Calculated properties

We ran MACE-MPA-0+D3(BJ) (machine-learned potential) on orthorhombic CsCuSe (space group Cmcm, #63) (uniaxial strain ε = -2.4% along [100]) and found that its min. optical phonon freq. at Γ (imag. as negative) is 25.28 cm⁻¹.
We ran PET-OMat-S (machine-learned potential) on rhombohedral CGaV2 (space group R-3m, #166) and found that its bulk modulus B0 is 146 GPa.
We ran GGA-PBEsol on cubic CHf3Si (space group Pm-3m, #221) and found that its polycrystalline Poisson's ratio ν (Hill average) is 0.415, its longitudinal sound speed in the polycrystalline material is 4.221 km s⁻¹, its polycrystalline transverse sound velocity is 1.608 km s⁻¹ and its Debye temperature from elastic constants is 212.3 K.
When orthorhombic cobalt digermanide (space group Cmce, #64) ((001) in-plane biaxial strain of +1.5%) is calculated with r²SCAN, the maximum distance from Ge to its first-shell neighbors is 3.020 Å and the strain perpendicular to the (001) plane is -0.996 %.
We ran r²SCAN on orthorhombic Cu2HgS2Se2Si (space group Fmm2, #42) and found that its calculated band gap is 0.5 eV.
We ran GGA-PBEsol on orthorhombic AuBa2 (space group Cmce, #64) and found that its cell volume per atom is 47 A^3/atom.
When BaYbB2O6 (space group R-3) is calculated with SevenNet-0 (machine-learned potential), the ΔHf is -2.5 eV atom⁻¹.
When Ru3As2 (space group P-3m1) (on the lattice of Ru3P2) is calculated with MACE-MPA-0 (machine-learned potential) (remark: without LO-TO splitting), the highest Γ-point phonon frequency is 345 cm⁻¹.